DFT results

formula & symmetry & case & theory & result \\
\hline
Lu$_{16}$V$_{15}$O$_{60}$(AsO$_{4}$) & I-4m2 & - & r2SCAN & magnetization M 0.0 μB per atom \\
BaGa2Te2Se2 & Cccm & - & r²SCAN+rVV10 & cell volume per atom 32 Å3/atom \\
tetragonal zircon BiVO4 & I41/amd & neutral O vacancy, O-rich & r2SCAN & ΔE$_{f}$ 4.9 eV \\
Li$_{2}$Sn$_{2}$S$_{3}$(111) surface & C2/m & - & r²SCAN+rVV10 & surface energy σ 0.3 J/m² \\